{"compound": "CaNiAlSi2", "space_group": "I-4m2", "method": "MACE-MPA-0 (machine-learned potential)", "elastic constant C44 [GPa]": 65.40, "Poisson's ratio (Hill average)": 0.257, "longitudinal speed of sound in a polycrystal [km/s]": 7.178, "transverse speed of sound in a polycrystal [km/s]": 4.105, "elastic Debye temperature [K]": 532.7}
{"compound": "GaGeAs", "space_group": "R-3m", "method": "MACE-MPA-0 (machine-learned potential)", "elastic constant C44 [GPa]": 21.58, "Poisson's ratio (Hill average)": 0.303, "Vickers hardness (empirical estimate) [GPa]": 4.158, "longitudinal speed of sound in a polycrystal [km/s]": 4.403, "transverse speed of sound in a polycrystal [km/s]": 2.340, "elastic Debye temperature [K]": 270.2}
{"compound": "ordered RbAgSe0.5Te0.5", "space_group": "P-6m2", "method": "N12", "elastic constant C44 [GPa]": 10.71, "Poisson's ratio (Hill average)": 0.262, "longitudinal speed of sound in a polycrystal [km/s]": 2.940, "transverse speed of sound in a polycrystal [km/s]": 1.670, "elastic Debye temperature [K]": 173.8}
{"compound": "Sc2H2FBr3", "space_group": "P3m1", "method": "PET-MAD-S 1.6+D3(BJ) (machine-learned potential)", "elastic constant C44 [GPa]": 9.84, "Poisson's ratio (Hill average)": 0.260}
{"compound": "Y2ScAl6", "space_group": "P6/mmm", "method": "PET-OMAD-S (machine-learned potential)", "elastic constant C44 [GPa]": 71.77, "Poisson's ratio (Hill average)": 0.188, "longitudinal speed of sound in a polycrystal [km/s]": 6.436, "transverse speed of sound in a polycrystal [km/s]": 3.989, "elastic Debye temperature [K]": 485.9}
{"compound": "ScAu2Sn", "space_group": "I4/mmm", "method": "PET-OMAD-S (machine-learned potential)", "remark": "doubtful", "elastic constant C44 [GPa]": 39.76, "Poisson's ratio (Hill average)": 0.440, "longitudinal speed of sound in a polycrystal [km/s]": 3.186, "transverse speed of sound in a polycrystal [km/s]": 1.046, "elastic Debye temperature [K]": 132.5}
{"compound": "Cu2HgSiSe4", "space_group": "I-42m", "method": "PET-OMAD-S (machine-learned potential)", "elastic constant C44 [GPa]": 32.71, "Poisson's ratio (Hill average)": 0.346, "longitudinal speed of sound in a polycrystal [km/s]": 3.923, "transverse speed of sound in a polycrystal [km/s]": 1.903, "elastic Debye temperature [K]": 227.2}
{"compound": "KBa2O6At", "space_group": "R-3", "method": "DFT (PBEsol)", "elastic constant C44 [GPa]": 11.39}